{"compound": "RhTiRuSe4", "space_group": "#8", "method": "r2SCAN", "4d-projected local density of states at the Fermi level per eV per rhodium atom": 0.82, "3d-projected local density of states at the Fermi level per eV per titanium atom": 1.21, "4d-projected local density of states at the Fermi level per eV per ruthenium atom": 0.84, "4p-projected local density of states at the Fermi level per eV per selenium atom": 0.20}
{"compound": "V8Mn", "space_group": "#139", "method": "r2SCAN", "absorptive part of the interband relative permittivity at 3 eV": 23, "absorptive part of the interband relative permittivity at 5 eV": 8.5}
{"compound": "LaPd2Zn2", "space_group": "#12", "method": "r2SCAN", "closest Pd–Zn contact distance [Å]": 2.54, "closest La–Pd contact distance [Å]": 3.09}
{"compound": "Sc2Rh", "space_group": "#140", "method": "r2SCAN", "abs. cross section per particle volume (small sphere in water, 400–700 nm) [μm²/μm³]": 17, "abs. cross section per particle volume (small sphere in water, 700–1350 nm) [μm²/μm³]": 6.7}
{"compound": "ScTi2Ni4Ge4", "space_group": "#71", "method": "r2SCAN", "3d-projected local density of states at the Fermi level per eV per scandium atom": 0.91, "3d-projected local density of states at the Fermi level per eV per titanium atom": 0.93, "3d-projected local density of states at the Fermi level per eV per nickel atom": 0.77, "4s-projected local density of states at the Fermi level per eV per germanium atom": 0.010, "4p-projected local density of states at the Fermi level per eV per germanium atom": 0.26}
{"compound": "CoIr2Al4", "space_group": "R-3m", "method": "r2SCAN", "formation energy per atom [eV atom⁻¹]": -0.79}
{"compound": "NbRhTe4", "space_group": "#31", "method": "r2SCAN+rVV10", "mean atoms-in-molecules (AIM) charge on Rh [e]": -0.29, "mean atoms-in-molecules (AIM) charge on Nb [e]": 1.30, "mean atoms-in-molecules (AIM) charge on Te [e]": -0.25}
{"compound": "LaY5In3", "space_group": "#193", "method": "r2SCAN", "closest Y–In contact distance [Å]": 3.09, "closest La–La contact distance [Å]": 3.41, "closest Y–Y contact distance [Å]": 3.41}
{"compound": "BaB2S4", "space_group": "#66", "method": "r2SCAN", "formation energy per atom [eV atom⁻¹]": -1.12}
{"compound": "Sc12Ni6Ag", "space_group": "Im-3", "method": "r2SCAN", "mean atoms-in-molecules (AIM) charge on Sc [e]": 1.25, "mean atoms-in-molecules (AIM) charge on Ni [e]": -1.93, "mean atoms-in-molecules (AIM) charge on Ag [e]": -2.57}
{"compound": "Cu5ZnGe", "space_group": "#65", "method": "r2SCAN", "closest Cu–Cu contact distance [Å]": 2.46, "closest Cu–Ge contact distance [Å]": 2.46, "closest Cu–Zn contact distance [Å]": 2.52}
{"compound": "LaNbSi3", "space_group": "P63/mmc", "method": "r2SCAN", "remark": "metallic, and in good metals electrons carry most of the heat", "electronic contribution to the thermal conductivity at 300 K (Wiedemann–Franz law) [W m⁻¹ K⁻¹]": 13, "bulk/shear modulus ratio": 1.51, "longitudinal sound velocity [km/s]": 6.50, "sound velocity vT (shear mode) [km/s]": 3.86, "average sound velocity [km/s]": 4.27, "Debye temperature (ΘD) [K]": 472, "minimum phonon thermal conductivity [W m⁻¹ K⁻¹]": 1.1}
{"compound": "SrPt2InSb", "space_group": "P21/m", "method": "r2SCAN", "4d-projected local density of states at the Fermi level per eV per strontium atom": 0.46, "5d-projected local density of states at the Fermi level per eV per platinum atom": 0.32, "5s-projected local density of states at the Fermi level per eV per indium atom": 0.050, "5p-projected local density of states at the Fermi level per eV per indium atom": 0.62, "5s-projected local density of states at the Fermi level per eV per antimony atom": 0.045, "5p-projected local density of states at the Fermi level per eV per antimony atom": 0.47}
{"compound": "ScPtAu2", "space_group": "I4/mmm", "method": "r2SCAN", "G-modulus [GPa]": 41.4, "elastic modulus (E) [GPa]": 114, "Poisson's ratio (μ)": 0.38, "theoretical density [g/cc]": 15.4, "bulk modulus of elasticity [GPa]": 160, "universal elastic anisotropy (AU)": 1.9}
{"compound": "BaP2", "space_group": "#7", "method": "r2SCAN+rVV10", "elastic stiffness constant C46 [GPa]": 3.2}
{"compound": "Y3IrPdAl2Sn2", "space_group": "#38", "method": "r2SCAN", "L* value": 74, "color coordinate a*": -3, "colour coordinate b*": 2, "chroma in the CIE L*a*b* colour space": 4}
{"compound": "AcNiGa2", "space_group": "#65", "method": "r2SCAN", "ρ × λ (worst axis) [×10⁻¹⁶ Ω m²]": 45.7}
{"compound": "BaPt2SbAs", "space_group": "#11", "method": "r2SCAN", "absolute value of the nuclear quadrupole coupling constant of antimony [MHz]": 86.8, "highest pure quadrupole resonance frequency of antimony [MHz]": 26.0, "EFG Vzz (As) [×10²¹ V/m²]": -9.87, "electric field gradient asymmetry η at the arsenic nucleus": 0.24, "absolute value of the nuclear quadrupole coupling constant of arsenic [MHz]": 74.2, "highest pure quadrupole resonance frequency of arsenic [MHz]": 37.5}
{"compound": "Zr4Co3Ni", "space_group": "Pmm2", "method": "r2SCAN+SOC", "mL(Ni) with spins along the a direction [μB]": 0.006, "orbital contribution to the Ni magnetic moment with spins oriented along the c axis [μB]": 0.004}
{"compound": "Ti2MnCo9", "space_group": "R3m", "method": "r2SCAN", "Bader volume averaged over Ti sites [Å^3]": 9.1, "Bader volume averaged over Mn sites [Å^3]": 10.6, "Bader volume averaged over Co sites [Å^3]": 12.4}
{"compound": "CsFeAlH6", "space_group": "P312", "method": "r2SCAN", "Cs 5p orbital occupancy per atom": 5.9, "occupied Cs 5p band centre relative to the VBM [eV]": -9.56, "Fe 3d orbital occupancy per atom": 7.2, "occupied Fe 3d band centre relative to the VBM [eV]": -0.90, "Al 3p orbital occupancy per atom": 1.8, "occupied Al 3p band centre relative to the VBM [eV]": -4.51}
{"compound": "Sm3NpN4", "space_group": "#13", "method": "r2SCAN", "atomic volume [Å3/atom]": 15.8}
{"compound": "Sr2Pd6ZnAs", "space_group": "#12", "method": "r2SCAN", "As 4p orbital occupancy per atom": 3.7, "As 4p-band center vs. EF (occupied states) [eV]": -4.13}
{"compound": "ordered Ca2Mg0.5Zn0.5", "space_group": "#123", "method": "r2SCAN", "elastic stiffness constant C11 [GPa]": 44.9, "elastic stiffness constant C12 [GPa]": 10.7, "elastic stiffness constant C13 [GPa]": 18.5, "elastic stiffness constant C33 [GPa]": 35.4, "elastic stiffness constant C44 [GPa]": 21.9, "elastic stiffness constant C66 [GPa]": 15.5}